crystal	symmetry	system	method	remark	E_form [eV per atom]	experimental value
delta-TiH2	Fm-3m	-	SevenNet-0 (machine-learned potential)	-	-0.53	formation enthalpy = -144 kJ/mol (cubic, 298 K)
TaP	P-6m2	-	PBE	-	-0.95	-
Ge₃C	No. 10	-	PBE	-	0.52	-
KRbInNaCl6	F-43m	-	PBEsol+D3	doubtful: it includes the strain energy of another functional's geometry	-1.93	-
ordered Hf₀.₁₂₅Ti₀.₈₇₅Si	No. 47	-	PBEsol	-	-0.60	-
Cu₃Ag₃NAs	No. 47	-	PBE	-	0.57	-
cupric selenide	No. 194	relaxed from the NiAs structure type	PBE+D3(BJ)	-	-0.06	CuSe (α, P63/mmc): formation enthalpy = -39.5 kJ/mol, or -0.205 eV/atom (298.15 K, direct synthesis calorimetry)
Pt₂NbSe₄Te₂	No. 12	-	PBEsol	-	-0.33	-